First-principles data

Q: What does hybrid DFT (HSE06) give for Sr2PBr (R-3m)?
A: The calculated band gap is 2.24 eV.

Task: estimate the r²SCAN+rVV10 result for Cu2MoBr6 (R-3).
Answer: sliding barrier ΔE_slide 2.19 meV/Å² and interlayer slip barrier (harder-to-shear interface if there are two) 2.19 meV/Å²